DFT results

When Mn at the Σ11(113)[1-10] STGB in bcc Mo (substitutional (Mo replaced), solute loading 1.01 atoms per nm²) is calculated with r2SCAN + Landauer transport (remark: this method missed its lab check on pure metals' clean boundaries; what a magnetic solute adds depends strongly on the functional; the functionals differ on the solute's moment; may not be converged), the RA_doped − RA_clean is 0.038 fΩ m², the RA product is 0.895 fΩ m², the average probability of electron reflection is 52.2 % and the areal Landauer conductance is 0.5829 ×10¹⁵ S/m².